Compound & Space group & Case & Theory & Result \\
\hline
MoZrS$_{4}$ & - & nanosheet, on the lattice of MoReS4 & PBEsol & mean distance to the nearest neighbour 2.408 Å; height between the outermost atoms 3.401 Å; mean distance from the Zr site to its 6 nearest neighbours 2.488 Å \\
Ba2ZrGeO6 & Amm2 & on the lattice of Pb2ZrGeO6 & PBEsol & mean distance to the nearest neighbour 2.065 Å; mean distance from the Ba site to its 5 nearest neighbours 2.788 Å \\